| Formula | Symmetry | Functional | Remark | Highest optical phonon frequency at Γ [cm-1] | observed |
|---|---|---|---|---|---|
| Cu2O | Pn-3m | SevenNet-l3i5 (machine-learned potential) | without LO-TO splitting | 567 | highest zone-centre phonon = 79 meV (Γ4- (Γ15-) mode) |